Simulation summary

According to r2SCAN, LaY₂GaO₆ (Ibca) has a mean atomic volume of 14.7 Å³ per atom. According to r2SCAN, Nd₂FeIrO₆ (P2₁/c) has a volumetric mass density of 8.65 g/cm3. At the r2SCAN+U level, Fe₂W₃O₁₂ (Pc) shows a calculated direct band gap of 2.28 eV. According to r2SCAN+rVV10, BiSiSe₃ (R-3) has a calculated band-gap energy of 1.04 eV.